Ta2AlC (P63/mmc), K on Ta's site
functional: r2SCAN meta-GGA
local magnetic moment on K: 0 μ_B
defect relaxation volume: 13.4 Å^3
shortest potassium-carbon distance: 2.53 Å
shortest potassium-aluminum distance: 2.81 Å
shortest potassium-tantalum distance: 3.15 Å